Compound; System; Method; Remark; Result
α-quartz SiO2(0001) at a coverage of 9.7 F nm⁻²; "etch step (*O)SiF3 + ClF3(g) → *OClF2 + SiF4(g) (ClF3 breaking the last Si-O back bond; once the site has reacted with 1 HF), cell area 1.44 nm²"; HSE06-D3(BJ)//r2SCAN+rVV10 with a ωB97M-V cluster correction; "not checked against measurements; a better way to the gas may need less"; E_des of the gaseous product 0.21 eV
otherwise unpassivated GaN(10-10) surface; "reaction Al(CH3)2* + H* → AlCH3* + CH4(g) (elimination from an adsorbed fragment; the group's CH3 leaves with the other site's H) at two bonded surface atoms (Ga-H and N-Al(CH3)2), 1.32 nm² supercell"; rev-vdW-DF2//r2SCAN+rVV10; "not checked against measurements; the surface rearranged as it relaxed"; ΔE_des of the gaseous product 0.21 eV
fluorinated monoclinic ZrO2(-111), with 18.0 F per nm²; etch step *ZrF4 + *O + HF(g) + HF(g) → *ZrF4-F + *O-H + HF(g) (HF splitting its H-F bond over ZrF4 and O, with a second HF as the proton's relay), at a site with one Zr that starts bonded to O at 1.97, O at 1.99, O at 2.24, F at 2.02, F at 2.07, F at 2.16 and F at 2.36 Å, 1.33 nm² cell; HSE06-D3(BJ)//r2SCAN+rVV10; "not checked against measurements; a better way to the gas may need less; the surface is metastable, as it has a lower form"; E_des of the gaseous product 0.42 eV
β-Si3N4(0001) with 6.0 NH2 and 6.0 NH per nm²; "etch step (*N)2Si(OH)2 + H2O(g) + H2O(g) → (*N)Si(OH)3 + *NH + H2O(g) (H2O breaking the Si-N back bond, with a second H2O as the proton's relay; once the site has reacted with 1 H2O; the site also has a dative bond to *NH2), 1.50 nm² cell"; RPBE//r2SCAN+rVV10; "not checked against measurements; a better way to the gas may need less; includes the relief of any strain from the step before; other bonds change too"; E_des of the gaseous product 0.38 eV
Si(110), with one F on each top Si atom; etch step (*Si)(*SiF)2SiF + H2O(g) → (*Si)(*SiF)2Si(OH) + HF(g) (H2O replacing F), 1.25 nm² cell; HSE06-D3(BJ)//r2SCAN+rVV10 with a ωB97M-V cluster correction; "not checked against measurements; includes a rearrangement after desorption"; E_des of the gaseous product -0.28 eV
chlorinated m-HfO2(-111) with 9.2 Cl/nm²; ligand transfer Cl* + HCOOH → HCOO* + HCl, which hands HCOO to a top Hf atom (originally bonded to 4 O and 3 Cl), 1.31 nm² supercell; HSE06-D3(BJ)//r2SCAN+rVV10; "not checked against measurements; a far lower form of the product probably exists; includes a rearrangement after desorption; includes the strain of a crowded layer; the product has a lower form"; energy change on desorption of the gaseous product -0.16 eV
AlF3/α-AlF3(01-12) with one AlF3 unit added; ligand transfer F* + CCl4 → Cl* + CFCl3, which hands Cl to the added Al atom (originally bonded to 5 F), 1.92 nm² supercell; rev-vdW-DF2//r2SCAN+rVV10; "not checked against measurements; includes a rearrangement after desorption"; energy change on desorption of the gaseous product -0.56 eV
bare ZnS(110) of the F4̄3m zinc-blende polymorph; "etch step *SH + *SH → *S + H2S(g) (H2S forming from SH and a neighbouring SH; once the site has reacted with 2 HBr), 1.22 nm² supercell"; HSE06-D3(BJ)//r2SCAN+rVV10; "not checked against measurements; a better way to the gas may need less"; energy change on desorption of the gaseous product 1.06 eV
diamond(111) surface, 1 ML H (one per top C atom); etch step (*C)3CH + O(g) → (*C)3C• + OH(g) (O• taking H), 0.88 nm² supercell; HSE06-D3(BJ)//r2SCAN+rVV10 with a ωB97M-V cluster correction; "not checked against measurements; other bonds change too"; energy change on desorption of the gaseous product 4.43 eV
AlN(10-10), with one F on each top Al and one H on each top N; "etch step *Al + *NH2 + HCl(g) → *Al-Cl + NH3(g) (HCl turning NH2 into NH3; once the site has reacted with 1 HCl), 0.93 nm² cell"; rev-vdW-DF2//r2SCAN+rVV10; "not checked against measurements; includes a rearrangement after desorption; includes the relief of any strain from the step before"; E_des of the gaseous product -0.19 eV
bare (111)-oriented bixbyite Y2O3 surface; "etch step *OH + *OH → *O + H2O(g) (H2O forming from OH and a neighbouring OH; once the site has reacted with 2 HCl), cell area 1.94 nm²"; HSE06-D3(BJ)//r2SCAN+rVV10; "not checked against measurements; a better way to the gas may need less"; E_des of the gaseous product 1.30 eV
amorphous AlOF; ligand transfer F* + SiBr4 → Br* + SiFBr3, which hands Br to a top Al atom (originally bonded to 4 F and 2 O), 1.39 nm² cell; r2SCAN+rVV10; "not checked against measurements; includes a rearrangement after desorption; one site of one small amorphous model; the starting site has a lower form"; energy change on desorption of the gaseous product -0.13 eV